DFT results

We ran r2SCAN+rVV10 on a surface Rh atom (bonded to 9 Rh, and to O and C of the adsorbate; level with the adsorbate-free surface's top heavy atom) beside the adsorbed product of the step CoCp(CO)2 → Co(C5H5)(CO)* + CO* on clean Rh(111) surface (coverage 1.01 per nm²) (remark: the product may have lower forms) and found that its shortest bond length Rh-Rh is 2.62 Å, its longest bond length Rh-Rh is 2.77 Å, its bond length Rh-O (to the adsorbate) is 2.19 Å and its bond length Rh-C (to the adsorbate) is 2.33 Å.